Simulation summary

Within PET-OMAD-S+D3(BJ) (machine-learned potential), rhombohedral KIrS2 (R3m, #160) is found to have a compression modulus of 83 GPa.

hexagonal Ti2SiN (P63/mmc, #194) was studied in PET-MAD-S 1.6 (machine-learned potential), where its compression modulus equals 168 GPa.

Within SevenNet-0 (machine-learned potential), hexagonal Y3CoAl3Si2 (P-62m, #189) is found to have a compression modulus of 86 GPa.

TiCuAl (P63/mmc) was studied in MACE-MPA-0 (machine-learned potential), where its compression modulus equals 115 GPa.

Within SevenNet-0 (machine-learned potential), monoclinic LuScO4 (Cm, #8) is found to have a compression modulus of 118 GPa.

Within PET-OMAD-S (machine-learned potential), MgCd3S3Se (Cm) is found to have a compression modulus of 56 GPa.

Within optPBE-vdW, trigonal SrSbBiO6 (P312, #149) is found to have a compression modulus of 82 GPa.

monoclinic ordered Ba0.25Sr0.75IBr (Pm, #6) was studied in PET-OMat-S (machine-learned potential), where its compression modulus equals 26 GPa.

Within DFT (PBEsol), trigonal NaCaLaBr6 (P3, #143) is found to have a compression modulus of 35 GPa.

tetragonal Ta3Co (P4/mmm, #123) was studied in DFT (PBEsol), where its compression modulus equals 223 GPa.

Within PET-OMAD-S (machine-learned potential), trigonal HfMoTiN3 (P-3m1, #164) is found to have a compression modulus of 264 GPa.

MgCdHgZnS4 (Pm) was studied in MACE-MPA-0 (machine-learned potential), where its compression modulus equals 55 GPa.

Within DFT (PBEsol), tetragonal CdHfN2 (I-42d, #122) is found to have a compression modulus of 138 GPa.

orthorhombic WNi2 (Cmcm, #63) was studied in DFT (PBEsol), where its compression modulus equals 281 GPa.

trigonal Ca3Zn5O8 (P3m1, #156) was studied in PET-MAD-S 1.6 (machine-learned potential), where its compression modulus equals 110 GPa.

Sc3NiAl5 (P-62m) was studied in SevenNet-0 (machine-learned potential), where its compression modulus equals 92 GPa.

tetragonal NbAgIn2 (P4/mmm, #123) was studied in hybrid DFT (HSE06), where its compression modulus equals 114 GPa.

cubic IrCu2Al (F-43m, #216) was studied in HSE12s, where its compression modulus equals 181 GPa.

HfZrSi (P4/nmm) was studied in hybrid DFT (HSE06), where its compression modulus equals 128 GPa.

monoclinic Sc2GaN3 (P2/m, #10) was studied in DFT (PBEsol), where its compression modulus equals 210 GPa.

hexagonal MgScAu2Si2 (P-6m2, #187) was studied in PET-OMAD-S (machine-learned potential), where its compression modulus equals 104 GPa.

rhombohedral Al7P5As2 (R3m, #160) was studied in PET-OMat-S (machine-learned potential), where its compression modulus equals 78 GPa.

Within DFT (PBEsol), Mg2NiGa3 (Pmm2) is found to have a compression modulus of 71 GPa.

Within SevenNet-0 (machine-learned potential), trigonal Rb4SeSO6 (P3m1, #156) is found to have a compression modulus of 19 GPa.